Simulation summary

formula, symmetry, theory, result
monoclinic ZnCu2GeSe2S2, No. 5, DFT (r2SCAN), formation energy -0.49 eV per atom
Sc3TiN4, Pm-3m, DFT (r2SCAN), D_calc 4.58 g/cm³; energy above the convex hull of competing phases 22 meV atom⁻¹; atomization energy per atom 6.59 eV per atom; D(E_F) 0.16 per eV per atom